Computed values

| Formula | Case | Theory | Remark | Surface energy γ [J m⁻²] |
|---|---|---|---|---|
| monoclinic In2Ge2O7 | (110) face, film thickness 5.2 Å | DFT (LDA) | doubtful: it includes the strain energy of another functional's geometry | 1.23 |